DFT results

We ran transition-state theory on rev-vdW-DF2//r²SCAN+rVV10 on the reaction Ga (adatom) + In (top layer) → Ga (top layer) + In (adatom) (an adatom's exchange into the top layer) on InP(110) surface without adsorbates (in-plane supercell area 1.47 nm²) (remark: not checked against measurements) and found that its log₁₀ of the first-order rate constant for barrier crossing at 400 °C, in s⁻¹ is 4.6, its log₁₀ of the first-order rate constant for barrier crossing at 550 °C, in s⁻¹ is 6.0 and its log₁₀ of the first-order rate constant for barrier crossing at 700 °C, in s⁻¹ is 7.0.

When the reaction Cl* + H* → HCl(g) (recombinative desorption) at the two atoms of one dimer (Ge-Cl and Ge-H) on otherwise H-terminated Si₀.₇₅Ge₀.₂₅(001)-(2×1), coherently strained to Si (−1.0% strain) (in-plane supercell area 2.36 nm²) is calculated with transition-state theory on rev-vdW-DF2//r²SCAN+rVV10 (remark: r2SCAN+rVV10 missed its lab check on barriers; one random arrangement of the alloy; the products lie above the transition state), the log₁₀ of the first-order rate constant for barrier crossing at 400 °C, in s⁻¹ is 1.7, the log₁₀ of the first-order rate constant for barrier crossing at 600 °C, in s⁻¹ is 4.3, the log₁₀ of the first-order rate constant for barrier crossing at 800 °C, in s⁻¹ is 6.0 and the log₁₀ of the first-order rate constant for barrier crossing at 1000 °C, in s⁻¹ is 7.2.

We ran transition-state theory on RPBE//r²SCAN+rVV10 on the reaction Cl* + H* → HCl(g) (recombinative desorption) at neighbouring atoms of two dimers in one row (Si-Cl and Si-H) on otherwise H-covered 2×1 Si(001) under an in-plane strain of +3.0% (in-plane supercell area 2.51 nm²) (remark: r2SCAN+rVV10 missed its lab check on barriers; the products lie above the transition state) and found that its log₁₀ of the first-order rate constant for barrier crossing at 400 °C, in s⁻¹ is -5.9, its log₁₀ of the first-order rate constant for barrier crossing at 600 °C, in s⁻¹ is -1.4, its log₁₀ of the first-order rate constant for barrier crossing at 800 °C, in s⁻¹ is 1.5 and its log₁₀ of the first-order rate constant for barrier crossing at 1000 °C, in s⁻¹ is 3.5.

We ran transition-state theory on ωB97M-V//r²SCAN+rVV10 on the reaction SnH4(g) + H* → SnH3* + H2(g) (exchange with a surface group; the two bonds swap partners) at a surface Ge atom next to Si on hydrogen-covered silicon (001) 2×1 surface (in-plane supercell area 2.36 nm²) (remark: not checked against measurements) and found that its log k (base 10, s⁻¹) referenced to the adsorbed state, T = 800 °C is 2.0.

When the reaction O-H* + SiH3(NEt2) → O-SiH3* + HNEt2 (first ligand exchange) on OH-covered a-SiO₂ with 4.1 OH nm⁻² (in-plane supercell area 1.45 nm²) is calculated with transition-state theory on rev-vdW-DF2//r²SCAN+rVV10 (remark: r2SCAN+rVV10 missed its lab check on barriers; one patch of a glass that a learned potential made; the products lie above the transition state), the base-10 logarithm of the rate constant (s⁻¹) at 100 °C, with an intermediate as the initial state is 6.1, the base-10 logarithm of the rate constant (s⁻¹) at 200 °C, with an intermediate as the initial state is 7.3, the base-10 logarithm of the rate constant (s⁻¹) at 300 °C, with an intermediate as the initial state is 8.2 and the base-10 logarithm of the rate constant (s⁻¹) at 400 °C, with an intermediate as the initial state is 8.7.

We ran transition-state theory on r²SCAN+rVV10 on the reaction Cl* + H* → HCl(g) (recombinative desorption) at neighbouring atoms of two dimers in one row (Ge-Cl and Ge-H) on otherwise clean Ge(001)-2×1 (2.56 nm² cell) (remark: this method missed its lab check on barriers; the products lie above the transition state) and found that its log₁₀ of the first-order rate constant for barrier crossing at 300 °C, in s⁻¹ is 1.1, its log₁₀ of the first-order rate constant for barrier crossing at 400 °C, in s⁻¹ is 2.8 and its log₁₀ of the first-order rate constant for barrier crossing at 500 °C, in s⁻¹ is 4.1.

We ran transition-state theory on r²SCAN+rVV10 on the reaction GeH4(g) → GeH3* + H* (dissociative adsorption) at the two atoms of one dimer (bare Si and bare Si) on clean Si(001)-(2×1) with a subsurface As atom under the reaction site (in-plane supercell area 2.36 nm²) (remark: this method missed its lab check on barriers) and found that its log k (base 10, s⁻¹) referenced to the adsorbed state, T = 800 °C is 10.5 and its log k (base 10, s⁻¹) referenced to the adsorbed state, T = 1000 °C is 10.8.

We ran transition-state theory on RPBE//r²SCAN+rVV10 on the etch step *Cu + *F → CuF(g) (the Cu is an adatom, and takes F from the terrace) on Cu(111) at a terrace loading of 1.1 F/nm² (0.88 nm² slab cell) (remark: not checked against measurements; the products lie above the transition state) and found that its log10 of the barrier-crossing rate constant in s⁻¹ at 25 °C is 11.1, its log10 of the barrier-crossing rate constant in s⁻¹ at 250 °C is 11.9 and its log10 of the barrier-crossing rate constant in s⁻¹ at 600 °C is 12.3.

We ran transition-state theory on RPBE//r²SCAN+rVV10 on the reaction H* + H* → H2(g) (recombinative desorption) at two neighbouring top atoms (Ga-H and Ga-H) on H-passivated Al₀.₂₅Ga₀.₇₅N(0001) (0.75 ML H coverage, 1.04 nm² surface cell) (remark: r2SCAN+rVV10 missed its lab check on barriers; one random arrangement of the alloy) and found that its log₁₀ of the first-order rate constant for barrier crossing at 700 °C, in s⁻¹ is 2.6, its log₁₀ of the first-order rate constant for barrier crossing at 900 °C, in s⁻¹ is 4.6 and its log₁₀ of the first-order rate constant for barrier crossing at 1100 °C, in s⁻¹ is 6.1.

We ran transition-state theory on HSE06-D3(BJ)//r²SCAN+rVV10 on the reaction H* + H* → H2(g) (recombinative desorption) at neighbouring atoms of two dimers in one row (Si-H and Si-H) on H-covered Si(001)-2×1, with one Sn atom as the first atom's partner in its dimer (2.36 nm² cell) (remark: r2SCAN+rVV10 missed its lab check on barriers) and found that its log₁₀ of the first-order rate constant for barrier crossing at 400 °C, in s⁻¹ is -3.0, its log₁₀ of the first-order rate constant for barrier crossing at 600 °C, in s⁻¹ is 0.9, its log₁₀ of the first-order rate constant for barrier crossing at 800 °C, in s⁻¹ is 3.4 and its log₁₀ of the first-order rate constant for barrier crossing at 1000 °C, in s⁻¹ is 5.1.

When the reaction N-H* + TiCl4 → N-TiCl3* + HCl (first ligand exchange) on AlN(10-10), with one NH2 on each top Al and one H on each top N (0.93 nm² cell) is calculated with transition-state theory on rev-vdW-DF2//r²SCAN+rVV10 (remark: r2SCAN+rVV10 missed its lab check on barriers; other bonds change too; the products lie above the transition state), the log k (base 10, s⁻¹) referenced to the adsorbed state, T = 100 °C is 6.7, the log k (base 10, s⁻¹) referenced to the adsorbed state, T = 200 °C is 7.9, the log k (base 10, s⁻¹) referenced to the adsorbed state, T = 300 °C is 8.7 and the log k (base 10, s⁻¹) referenced to the adsorbed state, T = 400 °C is 9.2.

When the reaction N-Si(SiCl3)Cl2* + NH3 → N-Si(SiCl3)Cl(NH2)* + HCl (co-reactant's ligand exchange; following N-H* + Si2Cl6 → N-Si(SiCl3)Cl2* + HCl; the grafted Si is bonded to one NH of the surface; SiCl3 = trichlorosilyl) on β-Si3N4(0001) with 6.0 NH2 and 6.0 NH per nm² (1.50 nm² cell) is calculated with transition-state theory on ωB97M-V//r²SCAN+rVV10 with a CCSD(T) cluster correction (remark: r2SCAN+rVV10 missed its lab check on barriers; the products lie above the transition state; the saddle may be that of another motion), the log k (base 10, s⁻¹) referenced to the adsorbed state, T = 300 °C is 9.5 and the log k (base 10, s⁻¹) referenced to the adsorbed state, T = 400 °C is 10.2.

We ran transition-state theory on rev-vdW-DF2//r²SCAN+rVV10 on the reaction C2H5* → H* + C2H4(g) (β-hydride elimination; the group's β H atom goes to the Si atom that bore the alkyl) at two neighbouring top atoms (Si-C2H5 and Si-H) on otherwise H-covered (0001) surface of 4H-SiC (in-plane supercell area 0.98 nm²) (remark: not checked against measurements) and found that its log₁₀ of the first-order rate constant for barrier crossing at 1100 °C, in s⁻¹ is 0.5, its log₁₀ of the first-order rate constant for barrier crossing at 1350 °C, in s⁻¹ is 2.5 and its log₁₀ of the first-order rate constant for barrier crossing at 1600 °C, in s⁻¹ is 4.0.

We ran transition-state theory on rev-vdW-DF2//r²SCAN+rVV10 on the reaction Cl* + H* → HCl(g) (recombinative desorption) at the two atoms of one dimer (Si-Cl and Si-H) on otherwise hydrogen-terminated silicon (001)-(2×1) with one antimony atom just below the adsorption site (in-plane supercell area 2.36 nm²) (remark: r2SCAN+rVV10 missed its lab check on barriers) and found that its log₁₀ of the first-order rate constant for barrier crossing at 400 °C, in s⁻¹ is -0.1, its log₁₀ of the first-order rate constant for barrier crossing at 600 °C, in s⁻¹ is 3.0, its log₁₀ of the first-order rate constant for barrier crossing at 800 °C, in s⁻¹ is 5.0 and its log₁₀ of the first-order rate constant for barrier crossing at 1000 °C, in s⁻¹ is 6.4.

We ran transition-state theory on ωB97M-V//r²SCAN+rVV10 on the reaction O-H* + (O)2Hf(NMe2)2* → (O)3Hf(NMe2)* + HNMe2 (later ligand exchange; following O-H* + Hf(NMe2)4 → O-Hf(NMe2)3* + HNMe2 and then O-H* + O-Hf(NMe2)3* → (O)2Hf(NMe2)2* + HNMe2; the grafted Hf is bonded to four O of the surface) on hydroxylated monoclinic HfO2(-111), with 2.3 terminal OH and 2.3 bridging OH per nm² (1.31 nm² cell) (remark: r2SCAN+rVV10 missed its lab check on barriers; may be largely strain; the products lie above the transition state) and found that its log10 k (s⁻¹) for barrier crossing from the initial state of the path, 100 °C is 1.4, its log10 k (s⁻¹) for barrier crossing from the initial state of the path, 200 °C is 3.7, its log10 k (s⁻¹) for barrier crossing from the initial state of the path, 300 °C is 5.2 and its log10 k (s⁻¹) for barrier crossing from the initial state of the path, 400 °C is 6.3.

We ran transition-state theory on RPBE//r²SCAN+rVV10 on the reaction C5H5* → C5H4* + H* (ligand's decomposition on a metal; following CpH → C5H5* + H) on uncovered Ir(111) surface (in-plane supercell area 1.02 nm²) and found that its log₁₀ of the first-order rate constant for barrier crossing at 100 °C, in s⁻¹ is -1.6, its log₁₀ of the first-order rate constant for barrier crossing at 200 °C, in s⁻¹ is 1.5, its log₁₀ of the first-order rate constant for barrier crossing at 300 °C, in s⁻¹ is 3.6 and its log₁₀ of the first-order rate constant for barrier crossing at 400 °C, in s⁻¹ is 5.1.